According to r2SCAN+rVV10, the reaction Y-O-H* + Zr(NMe2)4 → Y-O-Zr(NMe2)3* + HNMe2 (next cycle's ligand exchange; following O-H* + YCp3 → O-Y(C5H5)2* + CpH and then O-Y(C5H5)2* + H2O → O-Y(C5H5)(OH)* + CpH and then O-Y(C5H5)(OH)* + H2O → O-Y(OH)2* + CpH; the grafted Y is bonded to three O and one OH of the surface) on α-cristobalite SiO2(101) with 4.9 single silanols per nm² (1.63 nm² cell) (remark: a surface group had already gained or lost an atom, unlike in the equation; the starting fragment isn't quite the equation's) has a vacuum-referenced highest occupied level of the unreacted slab of -6.86 eV, a pre-reaction slab LUMO (vs. vacuum) of -1.23 eV and an outward dipole moment of the cell at the transition state relative to the unreacted surface of 0.32 e Å.